Task: estimate the DFT (r2SCAN) result for SrAgScSe3 [No. 12].
Answer: hole effective mass along b 0.22 m_e, valence-band hole effective mass at an angle of 5° to c 0.80 m_e and valence-band hole effective mass at an angle of 5° to the reciprocal axis a* 4.3 m_e

Task: estimate the r2SCAN+U+rVV10 result for ordered Rb1.5K0.5MnCl4 [No. 164].
Answer: m* of holes parallel to the (001) plane 5.9 m_e

Q: What does r2SCAN+rVV10 give for RbMnScTe3 [No. 63]?
A: The a-axis hole mass mh,a is 0.30 m_e, the mh* along c is 1.4 m_e and the hole effective mass along b is 3.4 m_e.

Q: What does DFT (r2SCAN) give for BiAu5S4 [P-1]?
A: The hole effective mass mh* at 10° from [100] is 0.48 m_e, the hole mass 9° off [1−11] is 0.65 m_e and the effective hole mass mh parallel to [011] is 1.8 m_e.

Task: estimate the r2SCAN+rVV10 result for AuIn5Se8 [No. 5].
Answer: hole mass 17° off [101] 0.35 m_e, hole mass 17° off [10−1] 0.92 m_e and hole effective mass along b 1.2 m_e

Q: What does r2SCAN+rVV10 give for CsLiAs [No. 12]?
A: The hole effective mass mh* at 7° from [100] is 0.42 m_e, the hole eff. mass (7° from ab-plane normal) is 1.8 m_e and the hole effective mass along b is 18 m_e.

Q: What does r2SCAN+rVV10 give for C14H14N4S2 [No. 14]?
A: The valence-band hole effective mass at an angle of 20° to c is 15 m_e, the hole effective mass along b is 28 m_e and the valence-band hole effective mass at an angle of 20° to the reciprocal axis a* is 31 m_e.

Task: estimate the r2SCAN+U result for Ba2LaFe3O8 [P4/mmm].
Answer: m* of holes parallel to the (001) plane 0.48 m_e

Q: What does DFT (r2SCAN) give for Li2PrCoH8 [No. 164]?
A: The m* of holes parallel to the (001) plane is 0.23 m_e and the mh* along c is 3.9 m_e.

Q: What does DFT (r2SCAN) give for BaP4O11 [No. 14]?
A: The hole effective mass along b is 6.8 m_e and the mh* (⊥ bc plane) is 22 m_e.

Task: estimate the r2SCAN+rVV10 result for CeSe2Br2 [No. 12].
Answer: effective hole mass mh parallel to [101] 1.1 m_e and effective hole mass mh parallel to [10−1] 15 m_e

Task: estimate the r2SCAN+rVV10 result for C12H11N3OS [No. 2].
Answer: hole effective mass mh* at 2° from [100] 9.1 m_e